Computed values

Within r²SCAN, GaSbO4 (010) (space group P2_1/c, monoclinic) is found to have a γ_surf of 1.29 J m⁻². Within r²SCAN, Sc3Se4 (111) (space group Cmmm, orthorhombic) is found to have a vacuum work function of 4.02 eV. Within r²SCAN, KAsTeS (space group Cc, monoclinic) is found to have an optical dielectric constant calculated with r2SCAN of 7.43. Within r2SCAN+rVV10, LiVMoO6 (space group R3) is found to have an E_f of -2.32 eV per atom. NF3 (11-26) (space group R3c, rhombohedral) was studied in r2SCAN+rVV10, where its γ_surf equals 0.07 J m⁻². Within r²SCAN, NbBeB (space group P6_3/mmc, hexagonal) is found to have a r2SCAN electron-phonon resistivity at 300 K in the lowest-resistivity direction of 11.62 μΩ cm, a resistivity anisotropy ρ_max/ρ_min (r2SCAN) of 1.00, a phonon-limited electrical resistivity at 77 K from the Ziman formula of 0.79 μΩ cm, a temperature coefficient of resistivity (TCR) due to electron-phonon scattering at 300 K, calculated with r2SCAN of 0.482 % per K, a Drude relaxation time at 300 K (r2SCAN) of 49.1 fs and an unscreened plasma frequency ωp from the r²SCAN functional of 2.93 eV. Mg2NiO3 (space group P6_3/mmc, hexagonal) (temperature: 300) was studied in r2SCAN+U (remark: without scattering by spins), where its lattice thermal conductivity along the most conductive direction at 300 K (BTE, r2SCAN+U) equals 19.54 W m-1 K-1, its κl,avg (300 K, isotopically pure, BTE, r²SCAN+U) equals 18.20 W m-1 K-1, its BTE-calculated LTC along the a axis at 300 K using r2SCAN+U equals 19.54 W m-1 K-1, its b-axis κL at 300 K from the phonon BTE with r2SCAN+U equals 19.54 W m-1 K-1 and its lattice thermal conductivity along the c axis at 300 K (BTE, r2SCAN+U) equals 11.38 W m-1 K-1. Within r2SCAN+rVV10, ordered CdSe1.5S0.5 (space group Pm, monoclinic) is found to have a shear modulus of 17 GPa and a Young's modulus of elasticity of 48 GPa. Mg2AgIn (space group P4/mmm, tetragonal) was studied in r²SCAN, where its E_f equals -0.16 eV per atom. PaRhSn (space group P-62m, hexagonal) was studied in r²SCAN, where its B0 equals 129 GPa. Within r2SCAN+rVV10, orthorhombic KAlO2 is found to have a shear modulus of 43 GPa and a Young's modulus of elasticity of 107 GPa. Cs2Pd3SnSe6 (space group R-3m, rhombohedral) (temperature: 300, bands: hse06, carriers: holes, doping: 19) was studied in strained cells' stresses (r2SCAN+rVV10), where its longitudinal modulus used as AMSET input equals 48 GPa.